Simulation summary

cubic UGe3 in Pm-3m, cubic by HSE06 → density of states within about 0.2 eV of the Fermi level 0.629 states/eV per atom, mean Fermi velocity 4.523 10⁵ m/s
(100)-oriented orthorhombic Nb2CuSi2 surface in Immm, orthorhombic, 5.5 Å thin film by HSE06 → work function 4.44 eV